compound  symmetry  theory  remark  result
Cu3 Fe2 Mg1 O8  No. 166  r2SCAN+U  -  nearest-neighbour Fe–O distance 1.88 Å; nearest-neighbour Cu–O distance 1.99 Å; nearest-neighbour Mg–O distance 2.05 Å
Al2 Ca4 O11 Si2  No. 5  r2SCAN  signs depend on the cell's orientation  63 component of the linear electro-optic tensor r 0.09 pm/V; 41 component of the linear electro-optic tensor r 0.04 pm/V
K1 O3 Pd2  No. 166  r2SCAN + SOC  The undoped crystal's own electrons and holes change the coefficient by 10 μV/K or more up to 10¹⁹ per cm³ at 600 K and up to 10²⁰ at 900 K, and the second set's often at heavier doping and lower temperature too. Those values hang on the gap, and on giving electrons and holes the same relaxation time. r2SCAN usually makes a gap too narrow. HSE06 gives these bands a gap of 1.71 eV  intrinsic a-axis conductivity per unit relaxation time (σa/τ) at T = 300 K 0.00044 ×10¹⁸ per Ω m s; intrinsic a-axis conductivity per unit relaxation time (σa/τ) at T = 600 K 0.14 ×10¹⁸ per Ω m s; intrinsic a-axis conductivity per unit relaxation time (σa/τ) at T = 900 K 1.1 ×10¹⁸ per Ω m s; σcc/τ at zero doping and T = 300 K 8.3e-06 ×10¹⁸ per Ω m s; σcc/τ at zero doping and T = 600 K 0.0020 ×10¹⁸ per Ω m s; σcc/τ at zero doping and T = 900 K 0.012 ×10¹⁸ per Ω m s
C14 CrBe₂  -  r2SCAN  -  √⟨u²⟩ per Cartesian component for Cr at 0 K 0.038 Å; √⟨u²⟩ per Cartesian component for Be at 0 K 0.060 Å